First-principles data

diamond (carbon), substitutional beryllium dopant neighboring a substitutional arsenic dopant, charge +1, atom: Be with 6 C at 1.64 to 1.95 Å and 1 As at 1.97 Å, part of the defect by r²SCAN ΔSCF (remark: such values missed their lab check, which had only other elements; one k-point can split like atoms by about 0.3 eV) -> Be 1s BE shift referenced to the beryllium-on-carbon defect with charge -2 7.89 eV
4H-SiC (P63mc), Be on Si's site next to F on C's site, 4H polytype, charge +1, on the C site with 4 Si at 1.89 Å and the Si site with 4 C at 1.89 to 1.90 Å, atom: Be with 3 C at 1.79 to 1.80 Å, part of the defect by HSE06 ΔSCF on r²SCAN geometries (remark: such values missed their lab check, which had only other elements) -> Be 1s BE shift referenced to the beryllium-on-silicon defect with charge -2 1.82 eV
wurtzite aluminum nitride (P6₃mc), scandium dopant on an aluminum site neighboring a beryllium dopant on an aluminum site, charge -1, atom: Be with 4 N at 1.78 to 1.92 Å, part of the defect by PBEsol ΔSCF on r²SCAN geometries (remark: such values missed their lab check, which had only other elements) -> Be 1s BE shift referenced to the beryllium-on-aluminum defect with charge -1 0.00 eV
beta-gallium oxide (C2/m), silicon dopant on a gallium site neighboring a beryllium dopant on a gallium site, charge 0, on the Ga site with 4 O at 1.84 to 1.87 Å, atom: Be with 4 O at 1.65 to 1.78 Å, part of the defect by HSE06 ΔSCF on r²SCAN geometries (remark: such values missed their lab check, which had only other elements) -> Be 1s BE shift referenced to the beryllium-on-gallium defect with charge -1 0.70 eV